{"formula": "Cd2 Mg1 O6 W1", "sg": "No. 14", "xc": "r²SCAN", "mean distance from the Cd site to its 8 nearest neighbours [Å]": 2.484}